Simulation summary

Task: estimate the PBEsol result for the neutral point defect Al_Ga (6-fold site) in AlGa₂InO₆ (Cm) (30-atom supercell, elemental reference states).
Answer: formation energy -2.85 eV

Task: estimate the MACE-MPA-0 (machine-learned potential) result for RuOsAs₄ (P2/m).
Answer: volume 17.2 Å³/atom

Task: estimate the PBEsol result for GeNi2O4 (Fd-3m) (remark: doubtful: it includes the strain energy of another functional's geometry).
Answer: formation energy -1.19 eV/atom

Task: estimate the PBE result for Mn substituting for Zn in MgZn2O3 (Imm2) (1 in 10).
Answer: net spin moment of the cell 5.001 μB and largest spin moment on one atom 4.320 μB

Task: estimate the PBE result for Mo₂W₂Nb (010) (Cm) (9.0 Å slab).
Answer: density of states within about 0.2 eV of the Fermi level 0.804 states/eV per atom

Task: estimate the revPBE result for AuPd₂ (001) (Cmcm) (4.0 Å slab).
Answer: density of states within about 0.2 eV of the Fermi level 1.254 states/eV per atom

Q: What does revPBE+D3(BJ) give for HgCdSe₂ (112̄0) (P3m1) (8.7 Å slab)?
A: The ionization potential is 5.51 eV.

Task: estimate the PBE result for a sheet of MgFeClBr3.
Answer: work function 5.20 eV

Task: estimate the PBEsol result for Al₈P₃As₅ (R3m).
Answer: lattice constant a 3.961 Å and lattice constant c 77.62 Å

Task: estimate the r2SCAN result for Y4Ta2Nb2O15N (P1).
Answer: largest spin moment on one atom 0.572 μB

Task: estimate the r2SCANh+D4 result for Zn₂CdO₃ (Imm2).
Answer: calculated widest gap near the Fermi level 1.396 eV and calculated gap between filled and empty levels 1.396 eV

Q: What does PBEsol give for the point defect Zn_Ga in a sheet of AlGaTe₂ (in-plane ε_xx = ε_yy = -0.8%, 1/9 substitution) (remark: doubtful: the moment doesn't fit the electron count, so bands are partly filled on this k-mesh)?
A: The net spin moment of the cell is 0.500 μB and the largest spin moment on one atom is 0.043 μB.

Task: estimate the PBEsol result for CrB-type YGe (010) (10.8 Å slab).
Answer: density of states within about 0.2 eV of the Fermi level 0.532 states/eV per atom

Q: What does PBEsol give for In₃NP₂ (P3m1)?
A: The formation energy is 0.02 eV/atom.

Task: estimate the PW91 result for the (001) surface of rock-salt HfN (Fm-3m) (9.1 Å film).
Answer: work function 2.30 eV
Experiment gives HfN (Fm-3m) a work function of 3.7 eV.

Q: What does HSE06@PBE give for a free-standing 2D crystal of ZnMgCl₄ (C2/m) (1 ML)?
A: The ionization potential is 8.97 eV.